Computed values

When the potassium nickel fluoride K2NiF5 (space group #19) is calculated with r²SCAN+U, the density is 3.38 g/cm³ and the energy above competing phases is 11 meV/atom.